Compound; Theory; Remark; log10 of the rate constant for desorption in s⁻¹ at 200 °C; log10 of the rate constant for desorption in s⁻¹ at 300 °C; log10 of the rate constant for desorption in s⁻¹ at 400 °C
Al(N(CH3)2)Cl2/Ni2Al3(10-11) (Al-terminated); detailed balance with unit sticking on RPBE//rev-vdW-DF2; the same calculation in rev-vdW-DF2 missed its lab check on binding energies; 0.1; 3.2; 5.4
AlCl2I adsorbed on Al-terminated D023-ZrAl3(110); detailed balance with unit sticking on RPBE//rev-vdW-DF2; the same calculation in rev-vdW-DF2 missed its lab check on binding energies; 2.7; 5.2; 6.9
AlCl3 adsorbed on the (100) facet of NiAl with Al as the terminating layer; detailed balance with unit sticking on RPBE//rev-vdW-DF2; the same calculation in rev-vdW-DF2 missed its lab check on binding energies; -2.9; 0.4; 2.7
CH3I–NiSi(010) adsorption system (nickel/silicon surface termination, Miller indices in the b < a < c setting); detailed balance with unit sticking on r2SCAN+rVV10//rev-vdW-DF2; the same calculation in rev-vdW-DF2 missed its lab check on binding energies; 7.9; 9.0; 9.8
CH3CH2CH2CH3 on Al/Cu-terminated η2-CuAl(001) (axis setting b < c < a); detailed balance with unit sticking on r2SCAN+rVV10//rev-vdW-DF2; the same calculation in rev-vdW-DF2 missed its lab check on binding energies; 11.4; 12.0; 12.4
cyclo[CH2CH2CH2CH2CH2CH2] adsorbed on Al/Ru-terminated RuAl(110); detailed balance with unit sticking on rev-vdW-DF2; this method missed its lab check on binding energies; 7.7; 9.1; 10.0
CH2CF2 adsorbed on Rh(100); detailed balance with unit sticking on rev-vdW-DF2; this method missed its lab check on binding energies; 2.3; 4.8; 6.5